Computed values

Q: What does PET-MAD-S 1.6 (machine-learned potential) give for ordered ZrNbAl0.25Ga0.75 (space group Amm2, #38)?
A: The ΔE_f is -0.5 eV atom⁻¹.

Task: estimate the r²SCAN result for ordered Cd0.5Hg0.5Se (space group P3m1, #156) (remark: without LO-TO splitting).
Answer: highest Γ-point phonon frequency 185 cm^-1

Task: estimate the HSE06 result for LaLi4In (space group Cmmm, #65).
Answer: ΔE_f -0.2 eV atom⁻¹

Q: What does HISS give for chalcopyrite zinc silicon nitride (+1% (110) biaxial strain) (remark: without LO-TO splitting)?
A: The highest Γ-point phonon frequency is 920 cm^-1.